Computed values

[HSE06+D3(BJ)] rhombohedral Bi6 I12 Pb1 Pt1 [R-3, #148], Br-on-I substitution (3-fold site), 1 in every 24 substituted: calculated widest gap near the Fermi level = 1.767 eV, calculated gap between filled and empty levels = 1.767 eV
[HSE06] hexagonal B1 In3 N4 [P63mc, #186]: calculated widest gap near the Fermi level = 1.176 eV, calculated gap between filled and empty levels = 1.176 eV